We ran DFT-r2SCAN on Nb6Mo5Al (Immm, #71) and found that its elastic constant (C44) is 69.1 GPa, its elastic constant (C55) is 94.5 GPa and its elastic constant (C66) is 68.0 GPa.
When Mn3TiO8 (P6_3mc, #186) is calculated with r2SCAN+U, the elastic constant (C11) is 302 GPa, the elastic constant (C12) is 93.8 GPa, the elastic constant (C13) is 89.5 GPa, the elastic constant (C33) is 212 GPa and the elastic constant (C44) is 68.3 GPa.